First-principles data

r2SCAN meta-GGA run on CaLaPdAu (No. 216) finished: cell volume per atom = 24.2 A^3/atom
r2SCAN meta-GGA run on ZrNb2Co (No. 11) finished: cell volume per atom = 17.5 A^3/atom
r2SCAN meta-GGA run on Sc3AuZn2 (No. 164) finished: cell volume per atom = 18.8 A^3/atom
r2SCAN+U run on Cs2CeInCl6 (No. 59) finished: cell volume per atom = 39.1 A^3/atom